Calculated properties

compound	symmetry	system	method	result
SiO2	P1	Br substituting for O (site 3 of 8), 1 in 32	DFT (PBEsol)	mean dopant-site bond length (CN = 2) 2.624 Å; change in cell volume per atom 0.422 %
Rh₃Al₄	C2/m, monoclinic	-	DFT (PBEsol)	density of states within about 0.4 eV of the Fermi energy 0.430 states/eV per atom